| formula | symmetry | method | result |
|---|---|---|---|
| orthorhombic Ca2 Er1 Ga3 | Cmcm, #63 | r2SCAN | direction-averaged CLTE at 300 K (full QHA with r2SCAN) 16.5 ppm/°C; fraction of the positive contribution to thermal expansion canceled by modes with negative Grüneisen parameters at 300 K (r2SCAN) 0.0 %; r2SCAN adiabatic barocaloric coefficient dT/dp at 300 K 8.5 K/GPa |
| orthorhombic Ca1 Cu3 Zn2 | Cmmm, #65 | r2SCAN | formation energy from the elements -0.2 eV per atom |